r2SCAN+rVV10 run on GeHfS (P4/nmm), anion: S finished: ΔE_hydrolysis (to H2S) = -1.49 eV per H₂O